Simulation summary

## SiMe2Cl2 adsorbed on amorphous HfO2 with 6.7 OH per nm², coverage 0.84 per nm², intact
HSE06-D3//r²SCAN+rVV10 results
remark: not checked against measurements; one small patch, and a learned potential made the glass; at best metastable, as a reacted form is lower in r2SCAN+rVV10; a bond of the surface opens
electronic adsorption energy ΔE_ads, exothermic negative: -1.12 eV

## gaseous MoClBr4, name: tetrabromochloromolybdenum
r²SCAN-D4//ωB97X-D3(BJ) results
remark: not checked against measurements; a ground state's spin is unsure
adiabatic ionization energy: 8.53 eV